{"compound": "single-layer WSe2 with an amorphous HfO2 overlayer", "system": "O atom (bonded to 5 Hf at 2.06 to 2.69 Å; 4.1 Å into the amorphous HfO2 from the interface) in a stack", "method": "r2SCAN ΔSCF on HSE06+D3(BJ) geometries", "remark": "atoms' shifts narrowly missed their lab check; one small model of the interface", "O 1s chemical shift from the average binding energy in the bulk-like region of the amorphous HfO2 [eV]": 0.00}
{"compound": "clean (111) facet of Cu", "system": "reaction Ru(EtCp)2 → Ru(EtCp)* + EtCp* (Ru(EtCp)2 = bis(ethylcyclopentadienyl)ruthenium) at a full inhibitor layer of 1,3-dimethylimidazol-2-ylidene (bound by IMe → C5H7N2* + ½ H2; 3.4 per nm²), 1.48 nm² slab cell, gas phase at 10 Pa", "method": "transition-state theory on r2SCAN+rVV10", "remark": "not checked against measurements; a surface atom is drawn up, over an unknown barrier; from a constrained structure, not a true saddle; with estimated vibrations", "base-10 logarithm of the Arrhenius A factor for reaction from the adsorbed precursor state in s⁻¹ at 250 °C": 13.9, "lg(k/s⁻¹) for the reaction starting from the adsorbed state, 250 °C": -26.1}
{"compound": "the reaction NH* + O* → OH* + N* on Mo(111)", "method": "harmonic transition-state theory on optB88-vdW//rev-vdW-DF2", "remark": "the same calculation in rev-vdW-DF2 missed its lab check on barriers", "log10 k_fwd (s⁻¹ per site, unit coverages) at 200 °C": 7.7, "log10 k_fwd (s⁻¹ per site, unit coverages) at 300 °C": 8.6, "log10 k_fwd (s⁻¹ per site, unit coverages) at 400 °C": 9.3, "base-10 logarithm of the per-site reverse rate constant in s⁻¹ at 300 °C and unit coverages": 10.2}
{"compound": "vapor-phase elimination of atomic H from H2O2 to give HO2", "system": "parent molecule: hydrogen peroxide", "method": "CCSD(T)//ωB97X-D3(BJ)", "remark": "not checked against measurements", "BDE(0 K) [eV]": 3.67}
{"compound": "polar orthorhombic (Pca21) HfO2 with uncompensated vacancies on 1.56% of the O sites", "system": "(001) film at +2% biaxial strain, Hf32O63 cell, uniform polarization reversal with oxygen crossing the cation planes, through Pbcm", "method": "r2SCAN", "remark": "not checked against measurements", "polarization switching barrier [meV per formula unit]": 178.4, "end-point energy difference of the switching path (final minus initial) at fixed dopant arrangement [meV per formula unit]": -0.1, "½ΔP on switching, c-axis component [μC/cm2]": 72.0}
{"compound": "underdense amorphous InGaZnO4 of density 5.24 g/cm³", "system": "O atom (bonded to 1 In and 2 Zn at 1.89 to 2.03 Å), quenched, defect-free, sample ID 7", "method": "r2SCAN", "remark": "such values missed their lab check; a learned potential made the glass; the sign means little, as η is near 1", "nuclear quadrupole coupling constant C_Q of ¹⁷O [MHz]": 3.51, "electric field gradient asymmetry parameter": 0.94}
{"compound": "Ta segregated at the fcc Rh Σ5 (210)[001] symmetric tilt GB", "system": "solute in place of Rh, solute density per area 6.19 nm⁻²", "method": "r2SCAN", "min. Ta-Rh interatomic distance, d_min [Å]": 2.60, "QTAIM (Bader) atomic charge of the Ta solute [e]": 1.59, "grain boundary expansion relative to the clean boundary, measured along the boundary normal [Å]": 0.11}
{"compound": "gaseous B(CF3)2⁻", "system": "triplet, anion of: bis(trifluoromethyl)boron", "method": "ωB97X-D3(BJ)", "remark": "a ground state's spin is unsure", "distance from central B to ligand C [Å]": 1.578, "bond angle ∠(C–B–C) [deg]": 124}
{"compound": "Ce-substituted Pbca HfO2 (antipolar orthorhombic), Ce/(all cations) = 3.12%", "system": "zero stress, one Hf31CeO64 special quasirandom structure (SQS)", "method": "r2SCAN+rVV10", "average Bader charge of Ce [e]": 2.41, "average Bader charge of Hf [e]": 2.73, "average Bader charge of O [e]": -1.36}
{"compound": "(101) surface of α-cristobalite SiO2 with 4.9 Q³ silanols/nm²", "system": "band of the symmetric N-H stretch of NH2 bonded to Mo (one mode per cell) at the reacting site after the step O-MoCl4* + NH3 → O-MoCl3(NH2)* + HCl (earlier: MoCl5 binds at O-H and loses Cl as HCl), 1.6 nm² surface cell", "method": "PBEsol", "remark": "such values missed their lab check in r2SCAN+rVV10; the product may have lower forms", "harmonic wavenumber [cm⁻¹]": 3357}
{"compound": "[Au(H2O)2]⁺(aq) + NH2OH(aq) ⇌ [Au(NH2OH)(H2O)]⁺(aq) + H2O", "system": "ligand, in any protonation state: hydroxylamine", "method": "r2SCAN-D4/SMD//B3LYP-D4 with no outer waters", "remark": "the same calculation in ωB97M-V/SMD missed its lab check; the method's mean absolute error on like measurements is 8.8 log units", "log K for binding at 25 °C": 12.0}
{"compound": "glassy Al2O3", "system": "reaction Al-O + HF → Al-F + H-O of one molecule with one Al-O bond, for one 1.85 Å Al–O bond chosen for its low-energy transition state, attacked Al coordinated by 5 O, leaving O by 3 Al, Al–O–Al angles 92° and 145° to that bond", "method": "r2SCAN+rVV10", "remark": "not checked against measurements; a learned potential made the glass; the search is unsure in glasses with a metal", "energy of the unreacted molecule adjacent to the bond vs. the isolated molecule and guest-free glass [eV]": -0.55}
{"compound": "layered hexagonal (held flat) Al0.75Sc0.25N with Ga on 16.7% of the cation sites", "system": "clamped to the wurtzite phase's (0001) plane at +3% biaxial strain, one quasi-random Al28Sc12Ga8N48 cell", "method": "r2SCAN+rVV10", "CN_eff(N)": 4.1, "mean bond distance of N to its bonded neighbours [Å]": 1.960}
{"compound": "Y-doped tetragonal (P42/nmc) ZrO2 with Y on 6.25% of cation sites and compensating vacancies on 1.56% of O sites", "system": "in-plane cell vectors of the polar phase's (111) plane scaled by -3% biaxial strain, own orientation of lowest energy, one special quasi-random Zr30Y2O63 cell", "method": "r2SCAN", "remark": "the same calculation in r2SCAN+rVV10 missed its lab check; the tetragonal cell is distorted, and is tetragonal only on average", "relative energy with respect to the ferroelectric Pca2_1 film [meV per formula unit]": -43.6}
{"compound": "zero-bias MIM junction of FE Hf0.5Zr0.5O2(001) (Pca2_1) with Mo(110) on both sides", "system": "8 cation planes thick, ordered alloy, bcc Mo strained to fit the film, abrupt single-domain model, polarization counted from cubic fluorite, with 1 O added for each outermost cation at its top interface, polarized toward the top interface", "method": "PBEsol on r2SCAN+rVV10 geometries", "remark": "not checked against measurements", "out-of-plane electric field E_z inside the film (negative if antiparallel to P) [MV/cm]": 0.0}
{"compound": "amorphous In-Ga-Zn oxide (In:Ga:Zn = 3:1:1)", "system": "O atom (bonded to 2 In and 1 Ga; to 3 In and 1 Ga without the defect; 2.72 Å from the defect) at interstitial H (charge -1; as H on metal; nearest metals In at 1.7 Å, In at 2.1 Å, In at 3.1 Å, In at 3.5 Å and Ga at 4.0 Å)", "method": "LAK on r2SCAN geometries", "remark": "such values missed their lab check; a learned potential made the glass; usually not the lowest form at this charge; includes a lasting rearrangement of the glass", "nuclear quadrupole coupling constant C_Q of ¹⁷O [MHz]": 2.99}